First-principles data

amorphous HfO2 with 6.7×10¹⁴ OH/cm², reaction Hf(NMe2)4 → HfC8H24N4(H)* (in which the surface's O-H bond parts, with what it took from the surface in brackets; Hf(NMe2)4 = tetrakis(dimethylamido)hafnium) at a full inhibitor layer of trichloro(propyl)silane (bound by Si(nPr)Cl3 + H* → SiC3H7Cl2* + HCl; 2.5 per nm²), less one molecule per cell,, in-plane cell area 1.19 nm², pressure of the gas 10 Pa; transition-state theory on ωB97M-V//r2SCAN+rVV10 (remark: not checked against measurements; a product has no bond to the surface, and might desorb; one patch of a glass that a learned potential made; the product can fall back, so it assumes a further step that takes 1 s; with estimated vibrations); log10 of the net rate per site in s⁻¹ at 150 °C, ignoring competing reactions -9.1; log10 of the net rate per site in s⁻¹ at 250 °C, ignoring competing reactions -11.4; log10 of the net rate per site in s⁻¹ at 350 °C, ignoring competing reactions -12.9
one C atom filling a monovacancy 4.4 Å beneath the Ir(111) surface, C displaced from the lattice site after relaxation; BEEF-vdW on rescaled rev-vdW-DF2 geometries (remark: the same calculation in rev-vdW-DF2 missed its lab check on pure metals); ΔE_f(C_Ir) vs. CH4(g) − 2 H2(g) and solid Ir 4.52 eV
the gas-phase dissociative electron attachment e⁻ + YCl2(NCO) → YCl2 + NCO⁻; B2GP-PLYP-D3(BJ)//ωB97X-D3(BJ) (remark: not checked against measurements); thermochemical reaction threshold ΔE(0 K) 1.78 eV
Sc in place of one Co atom 0.7 Å below the Si-terminated CoSi2(111) surface, Sc relaxes off the site; BEEF-vdW on rescaled rev-vdW-DF2 geometries (remark: the same calculation in rev-vdW-DF2 missed its lab check on pure metals; the thin clean slab is slightly more stable with its upper planes slid; metastable, as a structure with a displaced host atom lies lower); incorporation energy of Sc in place of Co with respect to crystalline Sc and ferromagnetic crystalline Co 0.53 eV
gas-phase dissociation MoCp(CO)2(NO) → MoCp(CO)2 + NO; B2GP-PLYP-D3(BJ)//ωB97X-D3(BJ) (remark: not checked against measurements); BDE at 0 K 4.01 eV
otherwise H-covered Si(110), band of the antisymmetric stretch of H bonded to Ge and Si (one mode per cell) at the reacting site after the step GeH3* → GeH* + H2(g) (at two bonded surface atoms (Si-GeH3 and Si-H)), 1.3 nm² cell; DFT (PBEsol) (remark: not checked against measurements; the product may have lower forms; rough, from few k-points); sum of the two in-plane components of the infrared intensity per cell 860 km/mol
4H-SiC in P63mc, Pt on Si's site, 4H polytype, hexagonal (h) Si site, charge +2, no free-carrier scattering, 1e20 defects/cm³; r2SCAN + T-matrix and Boltzmann transport (remark: this method missed its lab check on dopants that give free carriers); average defect scattering rate of 2 THz phonons from mass contrast alone 4.2 ns⁻¹; average defect scattering rate of 3 THz phonons from mass contrast alone 54 ns⁻¹; average defect scattering rate of 4 THz phonons from mass contrast alone 760 ns⁻¹; average defect scattering rate of 6 THz phonons from mass contrast alone 130 ns⁻¹; average defect scattering rate of 8 THz phonons from mass contrast alone 62 ns⁻¹; average defect scattering rate of 12 THz phonons from mass contrast alone 68 ns⁻¹
polar orthorhombic (Pca21) Hf0.5Zr0.5O2 with Sc on 6.25% of the cation sites and compensating vacancies on 1.56% of the O sites, clamped to the polar phase's (111) plane at -3% biaxial strain, in its own lowest orientation, one quasi-random Hf15Zr15Sc2O63 cell; r2SCAN meta-GGA (remark: not checked against measurements); calculated band gap (counting any defect levels) 3.95 eV
α-calcium fluoride, C interstitial (C_i), growth conditions chosen to minimise the dopant's formation energy, C chemical potential 0 eV referenced to the element; r2SCAN with HSE06 band edges (remark: a lower state may be missing; not checked against measurements); charge-state +2 formation energy (E_F at the VB maximum) -0.23 eV; charge-state +1 formation energy (E_F at the VB maximum) 3.10 eV; charge-state 0 formation energy (E_F at the VB maximum) 7.71 eV; charge-state -1 formation energy (E_F at the VB maximum) 14.45 eV; charge-state -2 formation energy (E_F at the VB maximum) 21.69 eV; formation energy for E_F in the middle of the band gap 7.71 eV
GaF3(01-12) plus one GaF3 unit, reaction Ga(CH3)2* + F* → GaF(CH3)2(g) at the added Ga atom (originally bonded to 6 F), 2.01 nm² surface cell; rev-vdW-DF2//r2SCAN+rVV10 (remark: not checked against measurements; a state may be metastable); E_des of the etch product 2.29 eV
Ge in Fd-3m, Sb on Ge's site at the 30° Shockley partial, Burgers vector 1/6⟨112⟩, line along ⟨110⟩, glide plane (111), core structure: glide set, with its core atoms paired along the line, one defect per 16.1 Å of line; r2SCAN meta-GGA; d_min(Sb–X) in bulk, X = any neighboring atom, charge state +1 2.63 Å; Lowdin charge of Sb, bulk defect in charge state +1 0.37 e
tetragonal (P42/nmc) Hf0.5Zr0.5O2 with La on 6.25% of the cation sites and compensating vacancies on 1.56% of the O sites, stress-free, one quasi-random Hf15Zr15La2O63 cell; r2SCAN meta-GGA (remark: not checked against measurements; the tetragonal cell is distorted, and is tetragonal only on average); smallest of the three pseudocubic lattice parameters 5.129 Å; b_pc (a_pc ≤ b_pc ≤ c_pc) 5.130 Å; pseudocubic long-axis length 5.225 Å